Calculated properties

| Formula | Symmetry | System | Theory | Remark | Result |
|---|---|---|---|---|---|
| α-cristobalite SiO2(101) surface with 4.9 NH2 groups per nm² | - | etch step (*O)3Si(OH) + H2O(g) → (*O)2Si(OH)2 + *OH (H2O breaking the Si-O back bond, with a neighbouring group of the surface as the proton's relay), 1.63 nm² surface cell | HSE06-D3(BJ)//r²SCAN+rVV10 with a CCSD(T) cluster correction | not checked against measurements; the surface is metastable, as it has a lower form | E_ads = E(surface + reactant) − E(surface) − E(reactant) -0.51 eV; reaction energy from separated reactants to product 0.10 eV |
| I-doped In2O3 (Ia-3, 4.8×10²⁰ cm⁻³, 1.04% of O sites substituted) | - | neutral dopants on a regular lattice, r2SCAN cell of the dopant-free crystal, SOC off | TASK on r²SCAN geometries | not checked against measurements | band velocity renormalization v/v_undoped at the Fermi surface (corrected for Brillouin-zone folding) 1; retained spectral weight (unfolded band, Fermi surface) 97 %; I contribution to the band at the Fermi level 0.8 %; projection of the pristine host band onto the atom the dopant replaces, at the Fermi surface 0.4 % |
| interstitial H in amorphous In-Ti oxide (In:Ti = 5:1) | - | 155-atom sample no. 1 | HSE06 + transition-state theory with r²SCAN prefactors | a learned potential made the glass; the activation energy is too high, to judge by measurements on In-Ga-Zn oxides; the highest saddle's energy is only estimated | lg(D / cm² s⁻¹) at 100 °C for q = +1 -18.9; lg(D / cm² s⁻¹) at 200 °C for q = +1 -15.1; lg(D / cm² s⁻¹) at 300 °C for q = +1 -12.6; lg(D / cm² s⁻¹) at 400 °C for q = +1 -10.9 |
| platinum dialuminide | Fm-3m | Mo solute, chemical-potential range limited by precipitation of the pure elements or by vacancies forming spontaneously, without other compounds as competing phases | optB86b-vdW on r²SCAN geometries | the same calculation in r2SCAN missed its lab check | activation energy for Al-vacancy-mediated diffusion at equilibrium under Pt-rich conditions, referenced to the most stable site 2.38 eV; equilibrium activation energy for diffusion by the Al vacancy mechanism, relative to its most stable site (Al-rich limit) 4.45 eV |